DFT results

We ran DFT (r2SCAN) on Cs₅NaH₄F₂ [Cmmm, #65] and found that its average distance d_avg from Na to the 6 nearest atoms is 2.777 angstrom.
When Na₂LiO₉ [Imm2, #44] is calculated with DFT (r2SCAN), the average distance d_avg from Na to the 6 nearest atoms is 2.400 angstrom.